DFT results

compound, space group, system, functional, result
Zr2GaC, P63/mmc, -, r²SCAN+rVV10, density of states within about 0.2 eV of the Fermi level 0.321 states/eV per atom; energy relative to the R3m structure -32.35 meV/atom
Ru2W3Ta, No. 35, -, DFT (PBEsol), "density of states within about 0.2 eV of the Fermi level 0.924 states/eV per atom; Drude plasma energy (mean over directions) 5.274 eV; resistivity times mean free path, ρλ (mean over directions) 8.783 10⁻¹⁶ Ω m²"
SnNi3, No. 194, under uniaxial strain of +1.2% in the [1-100] direction, HSEsol+SOC, "density of states within about 0.2 eV of the Fermi level 0.314 states/eV per atom; energy relative to the unstrained cell 1.338 meV/atom; uniaxial stress, positive in tension 2.882 GPa"
BaPtIn3, I4mm, -, DFT-LDA, density of states within about 0.2 eV of the Fermi level 0.481 states/eV per atom
MnScAsO, No. 129, under biaxial strain of -0.5% in the (001) plane, DFT (PBEsol), "density of states within about 0.2 eV of the Fermi level 0.318 states/eV per atom; spin polarisation near the Fermi level -21.80 %; largest spin moment on one atom 1.662 μB; energy relative to the unstrained cell 0.384 meV/atom; mean in-plane stress, positive in tension -1.094 GPa"
VInSe2, No. 187, applied [0001]–[1-100] shear of +2.25%, DFT-LDA, density of states within about 0.2 eV of the Fermi level 0.560 states/eV per atom; mean Fermi velocity 3.480 10⁵ m/s
Zr2Si2TeSe, P4mm, -, LAK, density of states within about 0.2 eV of the Fermi level 0.126 states/eV per atom
Al4RhSrSi2, No. 123, -, hybrid DFT (HSE06), density of states within about 0.2 eV of the Fermi level 0.153 states/eV per atom
Ga2AlMo3Sb3, No. 42, under biaxial strain of -0.8% in the (100) plane, DFT (r2SCAN), "density of states within about 0.2 eV of the Fermi level 0.101 states/eV per atom; energy relative to the unstrained cell 2.618 meV/atom; mean in-plane stress, positive in tension -3.131 GPa"
WAg2Cu, P4/mmm, -, DFT (PBEsol), density of states within about 0.2 eV of the Fermi level 0.585 states/eV per atom; shear modulus (Hill average) 55.03 GPa; Young's modulus (Hill average) 149.6 GPa; elastic constant C11 320.9 GPa; elastic constant C12 101.2 GPa; elastic constant C13 140.4 GPa
InY2CaC, No. 123, -, DFT (PBEsol), density of states within about 0.2 eV of the Fermi level 0.956 states/eV per atom; shear modulus (Hill average) 46.47 GPa; Young's modulus (Hill average) 113.5 GPa; elastic constant C11 134.9 GPa; elastic constant C12 53.40 GPa; elastic constant C13 30.40 GPa
SnPdSc, No. 216, -, DFT (PBEsol), density of states within about 0.2 eV of the Fermi level 0.934 states/eV per atom; mean Fermi velocity 3.384 10⁵ m/s; shear modulus (Hill average) 34.64 GPa; Young's modulus (Hill average) 93.61 GPa; elastic constant C11 155.6 GPa; elastic constant C12 79.28 GPa
AuPdAgMg, No. 47, -, rMS-RPBEl, density of states within about 0.2 eV of the Fermi level 0.202 states/eV per atom; mean Fermi velocity 9.028 10⁵ m/s
NbMoCu2Al4, P-4m2, -, DFT-LDA, density of states within about 0.2 eV of the Fermi level 0.656 states/eV per atom
Pt4Cu, I4/mmm, -, hybrid DFT (HSE06), density of states within about 0.2 eV of the Fermi level 0.980 states/eV per atom
NbTiN2, No. 25, -, r²SCAN+SOC, density of states within about 0.2 eV of the Fermi level 0.586 states/eV per atom; mean Fermi velocity 2.865 10⁵ m/s
Ir5V3, No. 38, -, DFT (PBEsol), density of states within about 0.2 eV of the Fermi level 0.780 states/eV per atom
InY3O, No. 221, in the Y3AlO lattice, BEEF-vdW, density of states within about 0.2 eV of the Fermi level 0.584 states/eV per atom
GaAl2In2N4As, No. 44, -, DFT (r2SCAN), density of states within about 0.2 eV of the Fermi level 0.032 states/eV per atom
In4S3SeTe2, No. 160, -, HSE06+D3(BJ), density of states within about 0.2 eV of the Fermi level 0.102 states/eV per atom
Nb3Ti, No. 71, -, DFT (r2SCAN), density of states within about 0.2 eV of the Fermi level 1.449 states/eV per atom; mean Fermi velocity 3.614 10⁵ m/s
IrRuY, No. 74, -, DFT (PBEsol), density of states within about 0.2 eV of the Fermi level 0.953 states/eV per atom; shear modulus (Hill average) 64.01 GPa; Young's modulus (Hill average) 173.7 GPa; Poisson's ratio (Hill average) 0.356; longitudinal speed of sound in a polycrystal 4.856 km/s; transverse speed of sound in a polycrystal 2.293 km/s
MoTiS4, No. 160, in the ZrMoS4 lattice, r²SCAN+rVV10, density of states within about 0.2 eV of the Fermi level 0.413 states/eV per atom
Al3AgTi, No. 156, in the TiCuAl3 lattice, DFT (PBEsol), "density of states within about 0.2 eV of the Fermi level 0.586 states/eV per atom; Drude plasma energy (mean over directions) 4.561 eV; Drude plasma energy (in the basal plane) 3.857 eV; Drude plasma energy (along c) 5.715 eV; resistivity times mean free path, ρλ (mean over directions) 11.38 10⁻¹⁶ Ω m²; resistivity times mean free path, ρλ (in the basal plane) 15.30 10⁻¹⁶ Ω m²"